Computed values

[transition-state theory with Eckart tunneling on ωB97M-V//ωB97X-D3(BJ)] gas-phase reaction Ga(CH₃)₃ + HCOOH → Ga(HCOO)(CH₃)₂ + CH₄ (remark: this method missed its lab check on rates; overstated, as the saddle lies below the reactants): log10 of the reaction probability per collision (100 °C, high-pressure limit) = -2.4, log10 of the reaction probability per collision (200 °C, high-pressure limit) = -3.0, log10 of the reaction probability per collision (300 °C, high-pressure limit) = -3.3, log10 of the reaction probability per collision (400 °C, high-pressure limit) = -3.6
[transition-state theory with Eckart tunneling on ωB97M-V//ωB97X-D3(BJ)] gas-phase protolysis Mo(CH2CHCH2)Cp(CO)2 + N2H4 → Mo(CH2CHCH2)(NH2NH)(CO)2 + CpH (remark: this method missed its lab check on rates): log10 of the reaction probability per collision (100 °C, high-pressure limit) = -26.4, log10 of the reaction probability per collision (200 °C, high-pressure limit) = -22.1, log10 of the reaction probability per collision (300 °C, high-pressure limit) = -19.2, log10 of the reaction probability per collision (400 °C, high-pressure limit) = -17.1